Simulation summary

We ran DFT (r2SCAN) on an O atom (bonded to 2 Ga and 1 Zn; 2.83 Å from the defect) at interstitial H (charge -1; as H on metal; nearest metals Zn at 1.6 Å, In at 2.1 Å, Zn at 2.8 Å, In at 3.0 Å and Ga at 3.3 Å) in non-crystalline InGaZnO₄ (remark: not checked against measurements; a learned potential made the glass; usually not the lowest form at this charge; without the cell's charged background, about 0.2 eV higher per unit of positive charge; with the core hole its sign may differ) and found that its initial-state O 1s binding-energy shift (relative to its element's mean in the defect-free film) is 0.48 eV and its initial-state O 1s binding-energy shift (relative to the same atom without the defect) is 0.01 eV.